When Ru (P63/mmc) (in tension along [2-1-10], other stresses relaxed) is calculated with r2SCAN meta-GGA, the elastic strain energy per atom under a tensile strain of 13.8% is 242.3 meV/atom and the elastic strain energy per atom under a tensile strain of 15% is 271.1 meV/atom.

When an O atom (bonded to 3 Ga; 3.88 Å from the defect) at interstitial H (charge -1; as H on metal; nearest metals Ga at 1.6 Å, Ga at 2.0 Å, Ga at 2.4 Å, In at 3.1 Å and Ga at 3.2 Å) in a-InGaO (In:Ga = 1:5) is calculated with LAK on r2SCAN geometries (remark: such values missed their lab check; a learned potential made the glass; usually not the lowest form at this charge), the ¹⁷O quadrupole coupling constant (C_Q) is 3.44 MHz.

When P_As in gallium arsenide (uncharged defects at 1E20/cm3, 300 K, relaxation-time approx.) is calculated with PBEsol (partly with r2SCAN force constants) + T-matrix and Boltzmann transport (remark: the same calculation in r2SCAN missed its lab check), the ν at 50% cumulative κL is 1.5 THz and the Λph at 50% cumulative κph is 240 nm.

When the first transition state in the aqueous cleavage of the Si-Si bond of SiH2(OH)-Si(SiH3)(GeH3)2 (a cluster model of SiGe) by HF (3 further explicit waters, etchant at 1 mol/L, associative path; at this point: Si-F forms and 2 H transfers) is calculated with ωB97M-V/SMD//B3LYP-D4, the bond order (Wiberg) of the Si–Si linkage to the departing fragment is 0.91, the IAO atomic charge at the Si centre is 0.93 e, the leaving Si atom charge (IAO) is -0.14 e and the bond order (Wiberg) of the nascent Si–F bond is 0.30.

We ran GGA-PBEsol on chlorine hopping between interstitial positions in bixbyite indium(III) oxide (path: the lowest for long-range travel, charge +1) (remark: a rival form or path lies close; not checked against measurements) and found that its activation volume for migration (positive when the barrier increases with pressure) is 0.4 Å³, its rate of change of the diffusion barrier with equibiaxial tensile strain in the (001) plane, lowest value over orientations is -71 meV/%, its dE_m/dε for in-plane biaxial strain, (001) plane (ε > 0 in tension, max. over orientations) is 90 meV/%, its smallest signed change in migration barrier per unit tensile strain over all orientations, uniaxial stress along [110] is -64 meV/% and its max. dE_m/dε over orientations (uniaxial stress ∥ [110], tensile ε > 0) is 59 meV/%.

When the gas-phase dissociative electron attachment e⁻ + CFBrI → CFI + Br⁻ is calculated with CCSD(T)//ωB97X-D3(BJ) (remark: not checked against measurements), the minimum energy thermochemically required for the reaction at 0 K is -1.30 eV.

We ran r2SCAN meta-GGA on V_Si at the a-type TED in silicon carbide (No. 186) (polytype 4H, 1/3⟨11-20⟩(11̄00) slip system, ξ = [0001], minimum-energy core among those found, linear defect density of 1 per 10.1 Å) (remark: not checked against measurements; a neighbour fills the vacancy at the core or in the bulk) and found that its core-site defect level (+1/0) above bulk Ev is 0.83 eV, its (+2/+1) transition level above the bulk valence band maximum for the defect in bulk material is 0.89 eV, its (+1/-1) transition level above the bulk valence band maximum for the defect in bulk material is 1.43 eV, its (-1/-2) transition level above the bulk valence band maximum for the defect in bulk material is 2.07 eV and its (-2/-3) transition level above the bulk valence band maximum for the defect in bulk material is 2.36 eV.

When monolayer HfS₂ on monolayer H-MoTe₂ in antiparallel AbA BaC stacking (stacking listed bottom to top, anions in uppercase, layers strained to a common in-plane lattice constant) is calculated with r2SCAN+rVV10 (remark: not checked against measurements; rough, as the gap is nearly or fully closed), the calculated E_gap is 0.05 eV.

We ran PBE0-D3(BJ) on the gas-phase reaction SnH3(OtBu) → SnH2(OtBu) + H and found that its bond dissociation energy at 298 K (as an enthalpy) is 295.9 kJ mol⁻¹ and its reaction entropy ΔSr (298 K, 1 bar) is 118 J/(mol K).

When the complex formation step C₃H₃NS + [Fe(H₂O)₆]³⁺ ⇌ [Fe(C₃H₃NS)(H₂O)₅]³⁺ + H₂O in aqueous medium (ligand, in any protonation state: thiazole) is calculated with ωB97M-V/SMD//B3LYP-D4 with 12 explicit outer waters (remark: this method missed its lab check; the method's mean absolute error on like measurements is 1.8 log units), the log10 K_assoc at T = 25 °C is 1.3 and the ΔrG⦵(25 °C) is -7.2 kJ mol⁻¹.

We ran HSE06 ΔSCF on r2SCAN geometries on the Al_Hf–Si_Hf center in baddeleyite-type hafnia (charge -1, atom: Si with 4 O at 1.66 to 1.68 Å, part of the defect) (remark: such values missed their lab check; the frozen core may make Si's shifts 10 to 20% too large) and found that its Si 2p core-level binding energy shift relative to substitutional Si on the Hf site in charge state 0 is -0.62 eV.

We ran r2SCAN on HSE06 geometries on the As_Si–Mg_Si center in quartz (silica) (No. 154) (charge 0, spin 1/2, about C1 symmetry, nucleus: O with 2 Si at 1.61 to 1.62 Å, 2.62 Å from the atom with the most spin) (remark: HSE06, which gave the structure, may spread the hole too far; in a test radical the isotropic part was over 25% off the all-electron value) and found that its a_iso(¹⁷O) is -8.91 MHz and its ¹⁷O axial hyperfine parameter b with A∥ = a + 2b is -3.51 MHz.

We ran ωB97M-V/C-PCM//B3LYP-D4 on the GeH(GeH₃)F-GeH₃ + H₂O₂ reaction in water (Ge–Ge bond oxidation, Ge cluster model) (1 M etchant, +3 explicit H2O, multi-step oxidation) (remark: this method missed its lab check; in ωB97M-V/SMD it lies below a neighboring minimum, so is no barrier from that side) and found that its relative Gibbs free energy of TS1 (Ge-O bond forming and 2 H transfers, 25 °C, separated reactants set to zero) is 77.7 kJ mol⁻¹.

When a surface Ti atom (bonded to 8 Si, and to I and Hf of the adsorbate; level with the adsorbate-free surface's top heavy atom; one of 2 alike) beside intact adsorbed HfI4 on clean (001) face of TiSi₂ in the C54 structure (adsorbate coverage of 0.64 per nm²) is calculated with r2SCAN ΔSCF on r2SCAN+rVV10 geometries (remark: its lab check passed, but had no case like this; the thin slab distorts; the surface is metastable, as it has a lower form; its calibration, in a metal, may not carry over), the Ti 2p3/2 binding energy (referenced to the Fermi level, calibrated to one measured line) is 453.90 eV.

We ran ωB97X-D3(BJ) on gaseous RuCl(OH)⁺ (quartet, cation of: chloro(hydroxo)ruthenium) and found that its ω_harm (mode 1 of 6, numbered by increasing wavenumber) is 117 cm⁻¹, its ω_harm (mode 2 of 6, numbered by increasing wavenumber) is 163 cm⁻¹, its ω_harm (mode 3 of 6, numbered by increasing wavenumber) is 478 cm⁻¹, its ω_harm (mode 4 of 6, numbered by increasing wavenumber) is 788 cm⁻¹, its ω_harm (mode 5 of 6, numbered by increasing wavenumber) is 811 cm⁻¹ and its ω_harm (mode 6 of 6, numbered by increasing wavenumber) is 3730 cm⁻¹.

When the ligand-exchange pathway from MoBr₄ + Si₂H₆ to MoHBr₃ + SiH₃SiH₂Br in the gas phase is calculated with PW6B95-D3(BJ)//ωB97X-D3(BJ) (remark: not checked against measurements), the activation enthalpy at 298 K relative to the separated reactants on the triplet surface is 79.8 kJ mol⁻¹.

When La₄C₅Cl₂ (No. 12) (r²SCAN geometry, b < c < a setting) is calculated with r2SCAN meta-GGA, the resistivity-mean free path product ρλ in the constant-λ approximation (from the orientationally averaged conductivity) is 28.9 ×10⁻¹⁶ Ω m².

When Al-doped 180° (100) domain wall (Al on the Hf site) in the polar orthorhombic Pca2_1 phase of HfO₂ (with the tetragonal pattern reversed and the polar layers in register, charge -1, defect at (0, 0, 0) of the non-polar parent's cell, one defect per 51 Å² of wall) is calculated with r2SCAN on r2SCAN+rVV10 geometries (remark: not checked against measurements; the wall slides freely from some places; the wall is held partway through a step, so it depends on the defects' spacing; uncorrected for its images' field, which can attract the wall), the defect–wall interaction energy, with attraction counted as positive is 0.277 eV.

When the reaction Zn(CH3)2(g) + H* → ZnCH3* + CH4(g) (exchange with a surface group; the molecule's C atom bonds to the surface group's H atom, and the rest of the molecule stays on the surface) at a surface P atom on H-terminated InP(001)-(2×2) (1 H atom per dimer, A_cell = 1.39 nm²) is calculated with ωB97M-V//r2SCAN+rVV10 (remark: not checked against measurements), the transition-state energy relative to the adsorbed state is 1.43 eV, the relative energy of the transition state (zero = separated reactants) is 0.82 eV, the reverse barrier from the adsorbed products is 2.18 eV and the maximum uphill energy along the full pathway through desorption, from any state to any later one is 1.43 eV.

When defect complex V_O + 2 H near the heterointerface of an amorphous HfO₂ film on amorphous In₂O₃ (z = 0.0 Å into amorphous HfO₂, with z = 0 at interface 1) is calculated with r2SCAN meta-GGA (remark: one site in one model; a lower structure may be missing; the passivant doesn't stay bonded at the defect; a nearby site is lower; a lower state of another sort isn't counted; its depth differs with its charge; not checked against measurements), the energy of reaction for passivation, atoms referenced to H₂ molecules, Fermi energy at midgap of a-In₂O₃ (negative = exothermic) is -3.07 eV.

We ran r2SCAN+rVV10 on the reaction MeSH → SMe* + H* (by S-H scission; MeSH = methanethiol) on non-crystalline Al₂O₃ with 7.2 surface OH groups per square nanometer (surface cell area 1.11 nm²) (remark: one patch of a glass that a learned potential made; the slab has a lower form) and found that its newly formed H-O bond length in the product is 0.98 angstrom and its newly formed S-Al bond length in the product is 2.23 angstrom.

We ran RPBE//rev-vdW-DF2 on SiHN(C(CH₃)(NCH(CH₃)₂))(CH(CH₃)₂) on the Ni/Si-terminated NiSi(111) surface (remark: the same calculation in rev-vdW-DF2 missed its lab check; the surface itself rearranges) and found that its reaction energy of formation from gaseous CH₄, NH₃, SiH₄ and H₂ is 7.91 eV.

We ran DD-PBE0 on HSE06 geometries on a vacancy of O in alpha-quartz GeO2 (P3121) (charge +1, spin 1/2, about C1 symmetry, nucleus: O with 2 Ge at 1.74 to 1.77 Å, 1.77 Å from the atom with the most spin, the higher in isotropic coupling's size of 2 such) (remark: this charge is never the stable one) and found that its a_iso(¹⁷O) is -106 MHz, its ¹⁷O axial hyperfine parameter b with A∥ = a + 2b is -12.1 MHz, its ¹⁷O nuclear quadrupole coupling e²Qq/h is -8.00 MHz and its spin density integrated over the atom's Voronoi cell is 0.080 electrons.

We ran ωB97X-D3(BJ) on the first-order saddle point on the gas-phase protolysis pathway from Ga(C₂H₅)₃ + N₂H₄ to Ga(NH₂NH)(C₂H₅)₂ + C₂H₆ (singlet reaction channel) and found that its unsigned imaginary frequency νi is 1564 cm⁻¹, its r_Ga–H (extra reactant–reactant bond) is 1.84 angstrom, its MBO of the extra Ga–H bond between the two reactants is 0.15 and its net charge of the first reactant fragment from Hirshfeld population analysis is 0.01 e.